Calculated properties

1. CdS₄Sc₂ (R3̄m, No. 166): PET-MAD-S 1.6+D3(BJ) (machine-learned potential) (remark: without LO-TO splitting) maximum zone-center phonon frequency (no LO-TO splitting) 375 cm-1
2. Ag₃FrNa₂Sb₂ (R3̄m, No. 166): PET-MAD-S 1.6 (machine-learned potential) (remark: without LO-TO splitting) maximum zone-center phonon frequency (no LO-TO splitting) 212 cm-1
3. PdSSn (Pca2₁, No. 29): PET-OMat-S (machine-learned potential) (remark: without LO-TO splitting) maximum zone-center phonon frequency (no LO-TO splitting) 294 cm-1
4. CoNiRuV (Pmmm, No. 47): PBEsol (remark: without LO-TO splitting) maximum zone-center phonon frequency (no LO-TO splitting) 274 cm-1